{"formula": "monoclinic Ca3Ce2ThN6", "sg": "C2/m", "xc": "r²SCAN", "bulk modulus [GPa]": 130}
{"formula": "monoclinic ThTeO5", "sg": "C2/c", "xc": "r²SCAN", "distance to the next valence band [eV]": 0.15}
{"formula": "monoclinic CaMg3Pt", "sg": "P2_1/m", "xc": "r²SCAN", "nearest neighbours (Mg–Pt) [Å]": 2.66, "nearest neighbours (Ca–Pt) [Å]": 2.94}
{"formula": "Rb2CdZnP2", "sg": "P-6m2", "xc": "r2SCAN+rVV10", "mean Bader basin volume (Rb) [Å³]": 28.2, "mean Bader basin volume (Cd) [Å³]": 24.0, "mean Bader basin volume (Zn) [Å³]": 19.8, "mean Bader basin volume (P) [Å³]": 33.1}
{"formula": "tetragonal Ba6Cu3N5", "sg": "P4_2mc", "xc": "r²SCAN", "volume [Å³ per atom]": 22.5}
{"formula": "monoclinic CaMgTi2O6", "sg": "C2/c", "xc": "r²SCAN", "mean Bader charge (Ca) [e]": 1.63, "mean Bader charge (Mg) [e]": 1.77, "mean Bader charge (Ti) [e]": 2.23, "mean Bader charge (O) [e]": -1.31}
{"formula": "orthorhombic YAlGe", "sg": "Cmcm", "xc": "r²SCAN", "wavelength (dip in reflectance) [nm]": 540, "reflectance (dip in reflectance) [%]": 51}
{"formula": "C14H13N5O2S", "sg": "P-1", "xc": "HSE06", "calculated band gap [eV]": 2.28}
{"formula": "Mg2Pd5ZnSi2", "sg": "P4/mbm", "xc": "r²SCAN", "mean Bader basin volume (Mg) [Å³]": 6.0, "mean Bader basin volume (Pd) [Å³]": 20.8, "mean Bader basin volume (Zn) [Å³]": 13.0, "mean Bader basin volume (Si) [Å³]": 12.6}
{"formula": "La5Y3O12", "sg": "I212121", "xc": "HSE06", "calculated least direct gap [eV]": 4.88, "calculated band gap with spin-orbit coupling [eV]": 4.67}
{"formula": "Pt7AlSn2", "sg": "I4/mmm", "xc": "r²SCAN", "permittivity at 633 nm (ε1)": -4.3, "permittivity at 633 nm (ε2)": 22}
{"formula": "filled skutterudite CeFe4P12", "sg": "Im-3", "xc": "r²SCAN", "bulk over shear modulus": 1.16, "longitudinal sound speed [km/s]": 8.33, "transverse sound speed [km/s]": 5.28, "mean sound speed [km/s]": 5.80, "Debye temperature [K]": 721, "minimum lattice thermal conductivity [W/(m K)]": 1.8}
{"formula": "monoclinic manganese tungstate (MnWO4)", "sg": "C2/c", "xc": "r2SCAN+U", "elastic constant (C44) [GPa]": 54.8, "elastic constant (C55) [GPa]": 66.7, "elastic constant (C66) [GPa]": -3.2, "elastic constant (C15) [GPa]": 10.8, "elastic constant (C25) [GPa]": -4.6, "elastic constant (C35) [GPa]": -4.2}
{"formula": "triclinic Y4CoAu", "sg": "P-1", "xc": "r²SCAN", "largest spin moment within a sphere [μB]": 1.14}
{"formula": "Hf4C2TeSe", "sg": "P-6m2", "xc": "r²SCAN", "absorption of a small sphere in water (400 to 700 nm) [μm²/μm³]": 19, "absorption of a small sphere in water (700 to 1350 nm) [μm²/μm³]": 5.6}
{"formula": "tetragonal Ag2AlBSe4", "sg": "I-4", "xc": "r²SCAN", "hole mass (in the ab plane) [m_e]": 0.81, "hole mass (along c) [m_e]": 1.7}